Simulation summary

Crystal & Space group & System & Functional & Electronic density of states near the Fermi level (within about 0.4 eV) [states/eV per atom] \\
\hline
Ga₂IrO₆ & Pnnm & [100] axis strained uniaxially by +2% & MS0 & 0.466 \\
PdPtB & Cm & - & LDA & 0.274 \\
Hf3TiTe8 & C2/m & - & SCAN+rVV10 & 0.315 \\
AgCd₃Sc₈ & C2/m & - & mBEEF & 1.299 \\